Simulation summary

Calculations on GeCu3 (No. 194) with LAK yield an average volume per atom of 13.1 Å³/atom.

With DFT-r2SCAN, we obtain for SrAgBi (P63mc) a minimum optical phonon frequency ω_min at the Γ point (imaginary modes negative) of 24.34 cm^-1.

With DFT-r2SCAN, we obtain for Al3PAsSb (Cm) an E_f of -0.49 eV atom⁻¹.

Calculations on Ga2Se2Te (No. 12) with WC yield a calculated band gap of 0.00 eV.

Calculations on TaCu3 (P4/mmm) (on the lattice of FeCu3) with DFT-HSE06 yield a N(E) within ~0.4 eV of E_F of 0.816 states/eV per atom and a max. Γ phonon freq. (computed cell) of 213.4 cm^-1.

Calculations on Cs2Na2Mg4SbAs3 (No. 107) with DFT-PBEsol (remark: doubtful) yield a static dielectric constant of 13.7.

With DFT-r2SCAN, we obtain for barium orthogermanate (No. 70) an average volume per atom of 18.5 Å³/atom.

Calculations on Ba2PdAuP2 (No. 187) (at 2 GPa) with MACE-MPA-0 (machine-learned potential) yield a minimum optical phonon frequency ω_min at the Γ point (imaginary modes negative) of 63.95 cm^-1.

Calculations on Cs3RbSe2 (P-4m2) with PET-MAD-S 1.6 (machine-learned potential) yield a minimum optical phonon frequency ω_min at the Γ point (imaginary modes negative) of 39.88 cm^-1.

Calculations on BaPtInSn2 (Imm2) (-1.6% biaxial strain in the (001) plane) with DFT-r2SCAN yield a maximum first-shell bond length around indium of 2.710 Å and an out-of-plane strain normal to (001) of 1.611 %.

With r2SCAN+rVV10, we obtain for Zr3SSeTe4 (No. 156) (+2% (0001) biaxial strain, out-of-plane dimension fixed) (remark: without LO-TO splitting) a highest optical phonon frequency at Γ of 271 cm^-1.

With PET-MAD-S 1.6 (machine-learned potential), we obtain for Mg6S2Te3Se (Cm) a minimum optical phonon frequency ω_min at the Γ point (imaginary modes negative) of 39.99 cm^-1.

With vdW-DF-cx, we obtain for Cu2SnTe3 (Cm) a calculated band gap of 0.00 eV.

Calculations on Ta2CuRuNi2Ga2 (No. 21) with DFT-r2SCAN yield a Debye temperature from elastic wave velocities of 319.7 K.

Calculations on Ti2VMo2 (No. 166) with DFT-HSE06 (remark: doubtful: it includes the strain energy of another functional's geometry) yield an E_f of -0.04 eV atom⁻¹.

Calculations on Si7C (No. 25) with WC yield a calculated band gap of 0.00 eV.

Calculations on K3CdH5 (I4/mcm) with DFT-r2SCAN yield an E_f of -0.25 eV atom⁻¹.

Calculations on Cd5Cu (P4/mmm) with DFT-r2SCAN (remark: without LO-TO splitting) yield a highest optical phonon frequency at Γ of 150 cm^-1.

Calculations on Mg3ZnS2Se2 (No. 160) with DFT-r2SCAN yield an average volume per atom of 23.6 Å³/atom.

Calculations on ScHfO2 (No. 194) with DFT-r2SCAN yield a N(E) within ~0.2 eV of E_F of 0.417 states/eV per atom.

Calculations on RuCoNiAl3 (P4mm) (+2% biaxial strain in the (110) plane, other dimensions held) with DFT-HSE06 yield a minimum optical phonon frequency ω_min at the Γ point (imaginary modes negative) of 123.9 cm^-1.

With DFT-r2SCAN, we obtain for Ga5As3Sb2 (No. 160) an average volume per atom of 25.2 Å³/atom.

With PBEsol+D3, we obtain for BSi2Sb (No. 122) a N(E) within ~0.2 eV of E_F of 0.078 states/eV per atom.

Calculations on Sr3NF3 (Pm-3m) with DFT-PBEsol yield an E_f of -2.73 eV atom⁻¹.